formula, symmetry, method, density-of-states mass of the electrons [mₑ], electron mass in the lightest direction [mₑ], electron mass in the heaviest direction [mₑ], electrons' distance to the next band at their edge [eV], density-of-states mass of the holes [mₑ], hole mass in the lightest direction [mₑ]
Cd1 Cu2 O2, C222, DFT-r2SCAN, 1.20, 0.448, 2.471, 1.69, 0.90, 0.251
RbAuI2Br2, P21/c, r2SCAN+rVV10, 2.91, 1.52, 5.52, 0.60, 6.44, 0.43